With GGA-PBEsol, we obtain for BaMgCdPAs in Cmc21 a mean electron effective mass of 0.42 electron masses.

With r2SCAN+D3(BJ)-ATM, we obtain for I_S (site 1 of 3) in wurtz-stannite Cu2ZnSiS4 (x_I = 6.25%) a net spin moment of the cell of 1 μB and a largest spin moment on one atom of 0.209 μB.

Calculations on Nb_Ta (15-fold site) in Ta4Cr3 in Cmmm (1/16 substitution) with GGA-PBEsol yield a substitution energy of 0.15 eV.

Calculations on As_Ge in Co3Ga2Ge in Cmmm (1/4 substitution) with HSE yield a density of states within about 0.4 eV of the Fermi level of 0.267 states/eV per atom, a spin polarisation near the Fermi level of -9.68 %, a net spin moment of the cell of 10.58 μB and a largest spin moment on one atom of 1.080 μB.